Computed values

| formula | symmetry | case | functional | remark | result |
|---|---|---|---|---|---|
| SrGeF | R-3m | - | DFT-r2SCAN | - | ΔH_f -2.38 eV/atom |
| Fe5Ni6Al | Immm | - | DFT-PBEsol | - | v_L (polycrystal) 6.355 km s⁻¹; transverse elastic wave velocity in the polycrystal 3.443 km s⁻¹; elastic-constant Debye temperature T_D 515.9 K |
| Hf2PtSe6 | R-3 | - | rev-vdW-DF2 | - | G_H 16.69 GPa; Young's modulus (Voigt–Reuss–Hill average) 42.55 GPa; C11 86.36 GPa; C12 32.15 GPa; C13 13.09 GPa |
| Mn3Sn | Fm-3m | -1.5% uniaxial deformation along [001] | DFT-HSE06 | not the ground state | net spin moment 3.10 μB per atom |
| AlMnSb2O8 | Cmmm | - | PET-OMat-S (machine-learned potential) | - | lowest Γ-point phonon frequency excluding acoustic modes (imaginary reported as negative) 103.0 cm^-1 |
| V5Nb3 | P4/mmm | - | DFT (LDA) | - | theoretical E_gap 0.00 eV |
| TiSi3VC5 | P3m1 | in the TiSi3TaC5 lattice | GAM | - | net spin moment 0.09 μB per atom |
| SrAuZn2Ga | I4mm | - | PET-OMat-S (machine-learned potential) | - | lowest Γ-point phonon frequency excluding acoustic modes (imaginary reported as negative) 58.11 cm^-1 |
| La2Nb2C3 | C2/m | - | optPBE-vdW | - | ΔH_f -0.38 eV/atom |
| TiTaGe2Si2 | F222 | - | DFT-HSE06 | - | ΔH_f -0.43 eV/atom |
| orthorhombic MnAl6 | - | under +2.4% shear between [001] and [100] | DFT-r2SCAN | - | mean distance to the closest neighbouring atom 2.474 Å; d_min(Mn–first shell) 2.414 Å; largest Mn–ligand distance in the first coordination shell 2.612 Å |
| Mn2Pd4InPb | R-3m | - | DFT-HSE06 | doubtful: it includes the strain energy of another functional's geometry | ΔH_f -0.64 eV/atom |